Compound, Case, Functional, Remark, "Co 2p3/2 binding energy (referenced to the Fermi level, calibrated to one measured line) [eV]"
bare Co(0001), "surface Co atom (bonded to 9 Co, and to Cl of the adsorbate; 0.1 Å above the adsorbate-free surface's top heavy atom; one of 6 alike) beside reacted AlCl3 (split into AlCl (on Co) and 2 × Cl (on Co)), coverage 1.19 per nm²", PBEsol ΔSCF on r2SCAN+rVV10 geometries, "its lab check passed, but had no case like this; its calibration, in a metal, may not carry over; other products may be lower; about the mean of a spin-split line", 778.17